Crystal  Space group  Functional  Spin-splitting energy ΔE (VB) [meV]  Valence-band spin-splitting strength α_v [eV Å]  Conduction band spin-splitting energy [meV]  Conduction band spin splitting parameter α_c [eV Å]
SnSc3Cs3S8  R-3m, No. 166  r2SCAN + SOC  0.00  0.00  0.00  0.00
CeNF  R-3m, No. 166  r2SCAN + SOC  0.00  0.00  0.00  0.00
C32H36N2  P-1, No. 2  r2SCAN + SOC  0.00  0.00  0.00  0.00
RbH2ICl8  P-1, No. 2  r2SCAN + SOC  0.00  0.00  0.00  0.00